DFT results

Task: estimate the r2SCAN result for NaMgF3 in Pnma.
Answer: principal EFG component V_zz at the Na site -0.61 ×10²¹ V/m², quadrupole asymmetry parameter for sodium 0.15, magnitude of the Na quadrupole coupling constant 1.52 MHz, highest NQR transition frequency for Na 0.764 MHz, principal EFG component V_zz at the Mg site 0.123 ×10²¹ V/m² and quadrupole asymmetry parameter for magnesium 0.91

Task: estimate the r²SCAN+rVV10 result for Cs2LiPuI6 in C2/m.
Answer: electron DOS effective mass 16 m0, N_c at 300 K 1.7e+21 cm⁻³, energy of the next same-spin conduction band above the lowest conduction band 0.00 eV, m*_DOS,h 19 m0, effective density of states for holes at T = 300 K 2.1e+21 cm⁻³ and splitting between the top valence band and the next same-spin band 0.12 eV

Task: estimate the r²SCAN+rVV10 result for rhombohedral Cs4LaAc3Te8 in R-3m, rhombohedral.
Answer: Cs 5p electron count per atom (filled states) 6.0, band center ε_5p − E_VBM of occupied Cs states -8.08 eV, La 5d electron count per atom (filled states) 1.7, La 4f electron count per atom (filled states) 0.2, band center ε_4f − E_VBM of occupied La states -0.55 eV and Ac 6d electron count per atom (filled states) 1.8

Q: What does r2SCAN give for Pd3Cu2Al in Cmmm?
A: The ⟨q_Bader⟩(Pd) is -0.78 e, the ⟨q_Bader⟩(Cu) is 0.20 e and the ⟨q_Bader⟩(Al) is 1.95 e.

Q: What does r2SCAN give for Ca2Mo3As3 in P-6m2?
A: The rigidity modulus is 35.5 GPa, the Young's modulus (Y) is 92.6 GPa, the Poisson ratio is 0.30, the theoretical density is 5.87 g/cm3, the incompressibility K is 75.9 GPa and the universal anisotropy index A^U is 1.9.

Q: What does r2SCAN give for tetragonal Ni2ZnGa in P4/mmm, tetragonal?
A: The CIE L* is 75, the CIELAB red-green coordinate a* is 2, the CIELAB b* is 11 and the C* value in CIELAB color space is 11.

Task: estimate the r2SCAN result for Ag3BiO3 in I41.
Answer: VB1–VB2 splitting 0.00 eV

Task: estimate the r2SCAN result for double perovskite Ca2ScNbO6.
Answer: 44 component of the elastic stiffness tensor in Voigt notation 104 GPa, 55 component of the elastic stiffness tensor in Voigt notation 89.7 GPa, 66 component of the elastic stiffness tensor in Voigt notation 97.5 GPa, 15 component of the elastic stiffness tensor in Voigt notation -1.0 GPa, 25 component of the elastic stiffness tensor in Voigt notation 3.8 GPa and 35 component of the elastic stiffness tensor in Voigt notation -7.0 GPa

Task: estimate the r2SCAN result for monoclinic HfGa2Al6 in C2/m, monoclinic.
Answer: Hf 5d electron count per atom (filled states) 3.5, centroid of the occupied Hf 5d PDOS (E_F = 0) -2.34 eV, Ga 4s electron count per atom (filled states) 1.1, centroid of the occupied Ga 4s PDOS (E_F = 0) -6.25 eV, Ga 4p electron count per atom (filled states) 2.1 and centroid of the occupied Ga 4p PDOS (E_F = 0) -4.08 eV

Q: What does r2SCAN give for orthorhombic ZrRhIrPt in Pmmm, orthorhombic?
A: The rigidity modulus is 146 GPa, the Young's modulus (Y) is 368 GPa, the Poisson ratio is 0.26, the theoretical density is 15.5 g/cm3, the incompressibility K is 256 GPa and the universal anisotropy index A^U is 0.26.

Q: What does r2SCAN give for trigonal ordered Ba1.5Ca0.5SiO4 in P-3m1, trigonal?
A: The mean Ba Bader volume is 23.6 Å3, the mean Ca Bader volume is 10.9 Å3, the mean Si Bader volume is 2.8 Å3 and the mean O Bader volume is 15.8 Å3.

Q: What does r²SCAN+SOC give for cubic MnHfF6 in Fm-3m, cubic?
A: The anisotropy constant K is -0.058 MJ/m³ and the magnetic anisotropy energy (MAE) is -0.051 meV per magnetic atom.